Computed values

crystal; space group; theory; result
MgMnCu4Ga2; No. 123; r²SCAN; "electrons per atom (filled shells, Mn 3d) 5.6; band centre from the Fermi level (filled shells, Mn 3d) -3.23 eV; electrons per atom (filled shells, Cu 3d) 9.7; band centre from the Fermi level (filled shells, Cu 3d) -3.63 eV; electrons per atom (filled shells, Ga 4s) 1.4; band centre from the Fermi level (filled shells, Ga 4s) -7.26 eV"
FeSi64; No. 215; r²SCAN; "electrons per atom (filled shells, Fe 3d) 7.1; band centre from the valence band top (filled shells, Fe 3d) -1.67 eV; electrons per atom (filled shells, Si 3p) 2.8; band centre from the valence band top (filled shells, Si 3p) -3.90 eV"
MgZrMn2Ge2; P4mm; r²SCAN; "electrons per atom (filled shells, Zr 4d) 3.2; band centre from the Fermi level (filled shells, Zr 4d) -2.01 eV; electrons per atom (filled shells, Mn 3d) 5.7; band centre from the Fermi level (filled shells, Mn 3d) -2.65 eV; electrons per atom (filled shells, Ge 4s) 1.5; band centre from the Fermi level (filled shells, Ge 4s) -9.13 eV"
Pb4CmF11; No. 160; r²SCAN; "electrons per atom (filled shells, Pb 6s) 1.9; band centre from the valence band top (filled shells, Pb 6s) -4.53 eV; electrons per atom (filled shells, Pb 6p) 0.7; band centre from the valence band top (filled shells, Pb 6p) -3.58 eV; electrons per atom (filled shells, Cm 6d) 0.9; band centre from the valence band top (filled shells, Cm 6d) -3.83 eV"
C8H7ClO3; P21; r²SCAN+rVV10; "electrons per atom (filled shells, C 2p) 2.6; band centre from the valence band top (filled shells, C 2p) -4.61 eV; electrons per atom (filled shells, H 1s) 0.6; band centre from the valence band top (filled shells, H 1s) -5.73 eV; electrons per atom (filled shells, O 2p) 4.6; band centre from the valence band top (filled shells, O 2p) -4.21 eV"
Y2NiAuGa4; No. 38; r²SCAN; "electrons per atom (filled shells, Ga 4s) 1.1; band centre from the Fermi level (filled shells, Ga 4s) -6.89 eV; electrons per atom (filled shells, Ga 4p) 2.3; band centre from the Fermi level (filled shells, Ga 4p) -3.22 eV"
Zr6Ir5Pd; No. 10; r²SCAN; "electrons per atom (filled shells, Zr 4d) 2.9; band centre from the Fermi level (filled shells, Zr 4d) -3.23 eV; electrons per atom (filled shells, Ir 5d) 8.0; band centre from the Fermi level (filled shells, Ir 5d) -3.42 eV; electrons per atom (filled shells, Pd 4d) 9.2; band centre from the Fermi level (filled shells, Pd 4d) -3.81 eV"
Pr4V5Si4O22; P-1; r²SCAN+U; "electrons per atom (filled shells, O 2p) 5.0; band centre from the valence band top (filled shells, O 2p) -4.88 eV"
La3Rh2Pt7; No. 166; r²SCAN; "electrons per atom (filled shells, Pt 5d) 8.9; band centre from the Fermi level (filled shells, Pt 5d) -3.63 eV"
SnSbAs; P3m1; r²SCAN+rVV10; "electrons per atom (filled shells, Sn 5s) 1.6; band centre from the Fermi level (filled shells, Sn 5s) -6.99 eV; electrons per atom (filled shells, Sn 5p) 2.3; electrons per atom (filled shells, Sb 5s) 1.7; band centre from the Fermi level (filled shells, Sb 5s) -9.12 eV; electrons per atom (filled shells, Sb 5p) 3.1"
CsRuS2; No. 12; r²SCAN+rVV10; "electrons per atom (filled shells, Cs 5p) 6.0; band centre from the valence band top (filled shells, Cs 5p) -8.86 eV; electrons per atom (filled shells, Ru 4d) 6.9; band centre from the valence band top (filled shells, Ru 4d) -3.25 eV; electrons per atom (filled shells, S 3p) 4.6; band centre from the valence band top (filled shells, S 3p) -3.71 eV"
RbAgMnBr6; P312; r²SCAN+U+rVV10; "electrons per atom (filled shells, Rb 4p) 6.0; band centre from the valence band top (filled shells, Rb 4p) -9.58 eV; electrons per atom (filled shells, Ag 4d) 9.5; band centre from the valence band top (filled shells, Ag 4d) -3.87 eV; electrons per atom (filled shells, Mn 3d) 5.2; band centre from the valence band top (filled shells, Mn 3d) -3.28 eV"
Ca8Pt2Si; No. 8; r²SCAN; "electrons per atom (filled shells, Pt 5d) 9.5; band centre from the Fermi level (filled shells, Pt 5d) -3.10 eV; electrons per atom (filled shells, Si 3p) 4.3; band centre from the Fermi level (filled shells, Si 3p) -1.61 eV"
Sr3In8; No. 71; r²SCAN; "electrons per atom (filled shells, In 5s) 1.1; band centre from the Fermi level (filled shells, In 5s) -5.89 eV; electrons per atom (filled shells, In 5p) 2.4; band centre from the Fermi level (filled shells, In 5p) -2.53 eV"
rubidium hexachloroplumbate(IV); No. 225; r²SCAN+rVV10; "electrons per atom (filled shells, Rb 4p) 6.0; band centre from the valence band top (filled shells, Rb 4p) -8.47 eV; electrons per atom (filled shells, Pb 6s) 1.3; band centre from the valence band top (filled shells, Pb 6s) -7.69 eV; electrons per atom (filled shells, Pb 6p) 1.7; electrons per atom (filled shells, Cl 3p) 5.5"
NiRhCuAl; No. 216; r²SCAN; "electrons per atom (filled shells, Al 3p) 2.3; band centre from the Fermi level (filled shells, Al 3p) -3.83 eV"
Cs3V4O8(TeO3)2Cl; No. 58; r²SCAN+U; "electrons per atom (filled shells, Te 5p) 1.9; band centre from the valence band top (filled shells, Te 5p) -5.35 eV; electrons per atom (filled shells, Cl 3p) 5.7; band centre from the valence band top (filled shells, Cl 3p) -1.91 eV; electrons per atom (filled shells, O 2p) 4.9; band centre from the valence band top (filled shells, O 2p) -3.75 eV"
Ru2I5Br; No. 38; r²SCAN+rVV10; "electrons per atom (filled shells, Ru 4d) 7.0; band centre from the Fermi level (filled shells, Ru 4d) -2.36 eV; electrons per atom (filled shells, I 5p) 5.1; band centre from the Fermi level (filled shells, I 5p) -2.77 eV; electrons per atom (filled shells, Br 4p) 5.2; band centre from the Fermi level (filled shells, Br 4p) -3.52 eV"
TiTaMo; No. 156; r²SCAN; "electrons per atom (filled shells, Ti 3d) 2.8; band centre from the Fermi level (filled shells, Ti 3d) -1.51 eV; electrons per atom (filled shells, Ta 5d) 4.0; band centre from the Fermi level (filled shells, Ta 5d) -1.91 eV; electrons per atom (filled shells, Mo 4d) 5.4; band centre from the Fermi level (filled shells, Mo 4d) -1.94 eV"
Ca5In2Sb6; No. 55; r²SCAN+rVV10; "electrons per atom (filled shells, In 5s) 1.1; band centre from the valence band top (filled shells, In 5s) -6.45 eV; electrons per atom (filled shells, In 5p) 2.1; electrons per atom (filled shells, Sb 5s) 1.7; band centre from the valence band top (filled shells, Sb 5s) -9.11 eV; electrons per atom (filled shells, Sb 5p) 4.3"
Na5US5; No. 12; r²SCAN; "electrons per atom (filled shells, U 6d) 2.7; electrons per atom (filled shells, U 5f) 2.8; band centre from the valence band top (filled shells, U 5f) -0.81 eV; electrons per atom (filled shells, S 3p) 4.9; band centre from the valence band top (filled shells, S 3p) -1.65 eV"
SmTiO3Cl; No. 12; r²SCAN; "electrons per atom (filled shells, Cl 3p) 5.5; band centre from the valence band top (filled shells, Cl 3p) -1.69 eV"
Ni3OF5; No. 1; r²SCAN+U; "electrons per atom (filled shells, Ni 3d) 8.1; band centre from the valence band top (filled shells, Ni 3d) -2.39 eV; electrons per atom (filled shells, O 2p) 4.8; band centre from the valence band top (filled shells, O 2p) -3.00 eV; electrons per atom (filled shells, F 2p) 5.7; band centre from the valence band top (filled shells, F 2p) -3.76 eV"
La4RuSn3; No. 25; r²SCAN; "electrons per atom (filled shells, Sn 5s) 1.3; band centre from the Fermi level (filled shells, Sn 5s) -7.28 eV; electrons per atom (filled shells, Sn 5p) 2.8; band centre from the Fermi level (filled shells, Sn 5p) -2.06 eV"
V6AuSb; Pm-3; r²SCAN; "electrons per atom (filled shells, Sb 5p) 3.8; band centre from the Fermi level (filled shells, Sb 5p) -4.57 eV"
C10H18F6N4Si; No. 14; r²SCAN+rVV10; "electrons per atom (filled shells, C 2p) 2.9; band centre from the valence band top (filled shells, C 2p) -4.78 eV; electrons per atom (filled shells, F 2p) 5.7; band centre from the valence band top (filled shells, F 2p) -2.93 eV"
Cu3In2Cr4Se12; No. 12; r²SCAN; "electrons per atom (filled shells, Cu 3d) 9.6; band centre from the Fermi level (filled shells, Cu 3d) -2.16 eV; electrons per atom (filled shells, In 5s) 1.0; band centre from the Fermi level (filled shells, In 5s) -6.12 eV; electrons per atom (filled shells, In 5p) 1.7; electrons per atom (filled shells, Cr 3d) 4.7"
MgCoRhSn; No. 216; r²SCAN; "electrons per atom (filled shells, Sn 5p) 3.2; band centre from the Fermi level (filled shells, Sn 5p) -3.90 eV"
BaHf4Se8; R-3m; r²SCAN+rVV10; "electrons per atom (filled shells, Ba 5p) 6.0; band centre from the Fermi level (filled shells, Ba 5p) -14.41 eV; electrons per atom (filled shells, Hf 5d) 2.8; electrons per atom (filled shells, Se 4p) 4.6; band centre from the Fermi level (filled shells, Se 4p) -4.00 eV"
Ca2LaMn3O9; Pnma; r²SCAN+U; "electrons per atom (filled shells, O 2p) 5.0; band centre from the Fermi level (filled shells, O 2p) -3.51 eV"
ZrSnTe3; No. 62; r²SCAN+rVV10; "electrons per atom (filled shells, Zr 4d) 2.8; band centre from the valence band top (filled shells, Zr 4d) -2.73 eV; electrons per atom (filled shells, Sn 5s) 1.8; band centre from the valence band top (filled shells, Sn 5s) -6.04 eV; electrons per atom (filled shells, Sn 5p) 2.0; electrons per atom (filled shells, Te 5s) 1.8"
D03 NdMg3; -; r²SCAN; "electrons per atom (filled shells, Nd 5d) 3.4; band centre from the Fermi level (filled shells, Nd 5d) -1.44 eV"